Computed values

With r2SCAN, we obtain for an O vacancy decorated with NH near the interface of amorphous HfO2 on amorphous In2O3 (1.3 Å deep in a-In2O3, measured from interface 1) (remark: one site in one model; a nearby site is lower; a lower state of another sort isn't counted; a lower structure may be missing; not checked against measurements) a NH binding energy referenced to the isolated radical (EF at the conduction band edge EC of amorphous In2O3, positive if favorable) of 1.72 eV.

With HSE06, we obtain for an O vacancy decorated with NH near the interface of amorphous SiO2 on amorphous InGaZnO4 (1.2 Å deep in a-InGaZnO4, measured from interface 2) (remark: one site in one model; not checked against measurements) a free-radical NH binding energy (positive for binding), total charge +1 unchanged of 3.15 eV, a free-radical NH binding energy (positive for binding), total charge 0 unchanged of 4.62 eV and a NH binding energy referenced to the isolated radical (EF at the conduction band edge EC of amorphous InGaZnO4, positive if favorable) of 4.62 eV.

With HISS, we obtain for an O vacancy with added NH near the interface of amorphous HfO2 on amorphous InGa3Zn2O8 (0.2 Å into the amorphous HfO2 from interface 1) (remark: one site in one model; includes a wider rearrangement of the stack; a lower structure may be missing; not checked against measurements) a NH binding energy referenced to the isolated radical (EF at the conduction band edge EC of amorphous InGa3Zn2O8, positive if favorable) of 3.36 eV.

Calculations on an O vacancy with added NH near the interface of amorphous Al2O3 on amorphous InGaZnO4 (0.4 Å into the amorphous Al2O3 from interface 2) with r2SCAN (remark: one site in one model; not checked against measurements) yield a free-radical NH binding energy (positive for binding), total charge 0 unchanged of 5.42 eV.